Simulation summary

hydroxylated bixbyite In2O3(111), with 3.4 bridging OH per nm², Cl atom (bonded to In of the surface; accepting an H bond from O) of reacted HCl (split into Cl (on In) and H (on O)), coverage 0.56 per nm² by r2SCAN ΔSCF on r2SCAN+rVV10 geometries (remark: its lab check passed, but had no case like this; other products may be lower) → binding energy Eb of the chlorine 2p3/2 level with respect to the vacuum level of the surface without adsorbates (calibrated to one measured line) 202.86 eV
clean hexagonal La2O3(0001), Cl atom (bonded to 3 La of the surface) of reacted SiCl4 (split into Cl3Si (on La and O) and Cl (on La)), 0.83 nm⁻² coverage by PBEsol ΔSCF on r2SCAN+rVV10 geometries (remark: its lab check passed, but had no case like this; other products may be lower; a little less sure, as it converged slowly) → binding energy Eb of the chlorine 2p3/2 level with respect to the vacuum level of the surface without adsorbates (calibrated to one measured line) 202.39 eV
clean Si(100)-p(2×2) with buckled dimers, Cl atom (in ClMoO2; bonded to Mo) of reacted MoO2Cl2 (split into ClMoO2 (on Si) and Cl (on Si)), 0.85 nm⁻² coverage by HSE06 ΔSCF on r2SCAN+rVV10 geometries (remark: its lab check passed, but had no case like this; other products may be lower) → binding energy Eb of the chlorine 2p3/2 level with respect to the vacuum level of the surface without adsorbates (calibrated to one measured line) 203.87 eV
bare W(110) surface, Cl atom (bonded to 3 W of the surface; one of 3 alike) of the adsorbed product of the step TiCl2* → TiCl* + Cl* (earlier: TiCl4 dissociates at its bond to Cl, then the fragment gives Cl to the face), 0.88 nm⁻² coverage by RPBE ΔSCF on r2SCAN+rVV10 geometries (remark: its lab check passed, but had no case like this; the product may have lower forms) → Cl 2p3/2 core-level binding energy relative to EF (calibrated against one experimental peak) 199.62 eV
α-cristobalite SiO2(101) surface with 4.9 single silanol groups per nm², Cl atom (in C2H6ClO3Si; bonded to Si) of the adsorbed product of the step O-SiMe2Cl* + O3 → O-SiMeCl(OOOMe)* (earlier: SiMe2Cl2 binds at O-H and loses Cl as HCl), 0.61 nm⁻² coverage by PBEsol ΔSCF on r2SCAN+rVV10 geometries (remark: its lab check passed, but had no case like this; the product may have lower forms) → binding energy Eb of the chlorine 2p3/2 level with respect to the vacuum level of the surface without adsorbates (calibrated to one measured line) 205.53 eV
clean amorphous HfO2, Cl atom (in Cl3Hf; bonded to Hf; Cl-Hf 2.35 Å) of reacted HfCl4 (split into Cl3Hf (on Hf and O) and Cl (on Hf)), 0.84 nm⁻² coverage by HSE06 ΔSCF on r2SCAN+rVV10 geometries (remark: its lab check passed, but had no case like this; one small patch, and a learned potential made the glass; other products may be lower) → binding energy Eb of the chlorine 2p3/2 level with respect to the vacuum level of the surface without adsorbates (calibrated to one measured line) 203.78 eV
β-Si3N4 (0001) surface without adsorbates, Cl atom (bonded to Ta, and to Si of the surface; Cl-Ta 2.45 Å, Cl-surface Si 2.24 Å; one of 2 alike) of intact adsorbed TaCl5, 0.67 nm⁻² coverage by r2SCAN ΔSCF on r2SCAN+rVV10 geometries (remark: its lab check passed, but had no case like this; the surface is metastable, as it has a lower form; partly dissociated, with a bond stretched by over 18%) → binding energy Eb of the chlorine 2p3/2 level with respect to the vacuum level of the surface without adsorbates (calibrated to one measured line) 206.02 eV
bare Pt(111) surface, Cl atom (bonded to 3 Pt of the surface) of the adsorbed product of the step MoOCl4 → MoOCl3* + Cl*, 0.94 nm⁻² coverage by PBEsol ΔSCF on r2SCAN+rVV10 geometries (remark: its lab check passed, but had no case like this; the program warned about the relaxation's electronic state; the product may have lower forms) → Cl 2p3/2 core-level binding energy relative to EF (calibrated against one experimental peak) 198.52 eV
clean TiN(100), Cl atom (bonded to Mo, and to Ti of the surface; one of 3 alike) of intact adsorbed MoOCl4, 0.86 nm⁻² coverage by PBEsol ΔSCF on r2SCAN+rVV10 geometries (remark: its lab check passed, but had no case like this; partly dissociated, with a bond stretched by over 18%; may be in another magnetic state) → Cl 2p3/2 core-level binding energy relative to EF (calibrated against one experimental peak) 198.69 eV
bare Rh(111), Cl atom (bonded to 3 Rh of the surface) of the adsorbed product of the step SiCl4 → SiCl3* + Cl*, coverage 1.01 per nm² by RPBE ΔSCF on r2SCAN+rVV10 geometries (remark: its lab check passed, but had no case like this; the product may have lower forms) → Cl 2p3/2 core-level binding energy relative to EF (calibrated against one experimental peak) 198.64 eV
(2×2)-O_fcc/Ir(111) at θ_O = 0.25, Cl atom (bonded to Ge, and to Ir of the surface) of intact adsorbed GeCl4, 0.98 nm⁻² coverage by RPBE ΔSCF on r2SCAN+rVV10 geometries (remark: its lab check passed, but had no case like this; at best metastable, as a reacted form is lower) → Cl 2p3/2 core-level binding energy relative to EF (calibrated against one experimental peak) 198.31 eV
bare Cu(110) surface, Cl atom (in Cl4Mo; bonded to Mo, and to 2 Cu of the surface; one of 2 alike) of the adsorbed product of the step MoCl5 → MoCl4* + Cl*, 0.93 nm⁻² coverage by PBEsol ΔSCF on r2SCAN+rVV10 geometries (remark: its lab check passed, but had no case like this; the product may have lower forms) → Cl 2p3/2 core-level binding energy relative to EF (calibrated against one experimental peak) 198.90 eV
clean α-Al2O3(0001), Cl atom (bonded to In, and to Al of the surface; one of 3 alike) of intact adsorbed InCl3, 0.73 nm⁻² coverage by r2SCAN ΔSCF on r2SCAN+rVV10 geometries (remark: its lab check passed, but had no case like this) → binding energy Eb of the chlorine 2p3/2 level with respect to the vacuum level of the surface without adsorbates (calibrated to one measured line) 205.25 eV
bare Co(0001) surface, Cl atom (in ClHSi; bonded to Si) of reacted SiH3Cl (split into ClH2Si (on Co) and H (on Co)), 1.19 nm⁻² coverage by RPBE ΔSCF on r2SCAN+rVV10 geometries (remark: its lab check passed, but had no case like this; other products may be lower) → Cl 2p3/2 core-level binding energy relative to EF (calibrated against one experimental peak) 199.42 eV
(OH + H)/Ge(100)-(2×1) (one pair per dimer, all OH on one side of the row), Cl atom (bonded to Ge of the surface) of reacted BCl3 (split into BCl2HO (with OH from the slab, with no bond to the surface) and Cl (on Ge)), 0.78 nm⁻² coverage by PBEsol ΔSCF on r2SCAN+rVV10 geometries (remark: its lab check passed, but had no case like this; other products may be lower) → binding energy Eb of the chlorine 2p3/2 level with respect to the vacuum level of the surface without adsorbates (calibrated to one measured line) 203.25 eV
amorphous Si2N2O with 1.7 NH2, 3.4 OH and 3.4 NH per nm², Cl atom (bonded to B; one of 3 alike) of intact adsorbed BCl3, coverage 0.85 per nm² by HSE06 ΔSCF on r2SCAN+rVV10 geometries (remark: its lab check passed, but had no case like this; one small patch, and a learned potential made the glass; the surface is metastable, as it has a lower form; a bond of the surface opens) → binding energy Eb of the chlorine 2p3/2 level with respect to the vacuum level of the surface without adsorbates (calibrated to one measured line) 203.30 eV